Crystal, Space group, Functional, Density of states within about 0.4 eV of the Fermi level [states/eV per atom]
trigonal barium scandium lead oxide Ba3ScPb2O9, "P-3m1, #164", AM05, 0.681
monoclinic hafnium titanium carbide HfTi5C3, "C2/m, #12", DFT (PBEsol), 0.678